Calculated properties

## orthorhombic BaPbSn₂O₆ (Amm2), +3% biaxial strain in the (001) plane, other dimensions held
PBE results
remark: doubtful: the gap is so narrow that the bands may be crossed or inverted
calculated lowest direct bandgap: 0.777 eV

## rhombohedral ordered Sn₀.₂Si₀.₃Ge₀.₅ (R3m), -1.5% uniaxial strain along [1-100]
RPBE results
density of electronic states g(E) within roughly 0.2 eV on either side of the Fermi level: 0.050 states/eV per atom

## trigonal YScGaN₃ (P3m1)
r2SCAN results
lowest ω_opt(Γ) (< 0 if imaginary): 64.35 cm-1

## rutile germanium dioxide (P4₂/mnm), -4.5% uniaxial strain along [001], other dimensions held
PBE results
strain energy Es: 35.03 meV/atom
uniaxial stress σ (positive in tension): -27.01 GPa

## monoclinic SnReS₂Se₂ (P2/m)
LDA (VWN) results
density of electronic states g(E) within roughly 0.2 eV on either side of the Fermi level: 0.580 states/eV per atom

## tetragonal ZrTi₂N₃ (I4/mmm)
LDA results
mean atomic volume: 10 Å3/atom

## fct CoPt
PBE results
lowest ω_opt(Γ) (< 0 if imaginary): 150.2 cm-1

## orthorhombic Zn₃STe₂ (C222), -1.2% biaxial strain in the (001) plane
PBEsol results
unit-cell parameter a: 5.763 Å
b-axis length: 17.23 Å
lattice constant c: 5.898 Å
ρ_calc: 5.483 g/cm3
mean nearest-neighbor separation: 2.439 Å
shortest Zn–neighbor distance in the first coordination shell: 2.363 Å